Q: What does HSE06 hybrid DFT give for CsYb2I5 (Cmcm)?
A: The V/N is 46.7 Å3/atom.